the isolated neutral Sc–Ba diatomic system (lowest electronic state found, interaction energy divided by the bare nuclear Coulomb repulsion) was studied in scalar-relativistic r²SCAN (remark: not checked against measurements), where its screening function at r = 2 Å equals 0.000394, its screening function at r = 2.2 Å equals 0.000142, its screening function at r = 2.4 Å equals -8.31e-06 and its screening function at r = 2.6 Å equals -9.49e-05.

Within scalar-relativistic r²SCAN, the isolated neutral Sr–In diatomic system (lowest electronic state found, interaction energy divided by the bare nuclear Coulomb repulsion) (remark: not checked against measurements) is found to have a screening function at r = 1.3 Å of 0.00332, a screening function at r = 1.4 Å of 0.00249, a screening function at r = 1.5 Å of 0.00187, a screening function at r = 1.6 Å of 0.00141, a screening function at r = 1.8 Å of 0.000798 and a screening function at r = 2 Å of 0.000439.

Within scalar-relativistic r²SCAN, an isolated pair of neutral S atoms (lowest electronic state found, the interaction energy over the bare nuclei's repulsion) (remark: not checked against measurements) is found to have a screening function at r = 1.6 Å of -0.00111 and a screening function at r = 1.8 Å of -0.00227.

the isolated neutral Be–Cr diatomic system (lowest electronic state found, interaction energy divided by the bare nuclear Coulomb repulsion) was studied in scalar-relativistic r²SCAN (remark: not checked against measurements), where its screening function at r = 0.3 Å equals 0.195, its screening function at r = 0.35 Å equals 0.155, its screening function at r = 0.4 Å equals 0.126, its screening function at r = 0.45 Å equals 0.105, its screening function at r = 0.5 Å equals 0.0878 and its screening function at r = 0.6 Å equals 0.0621.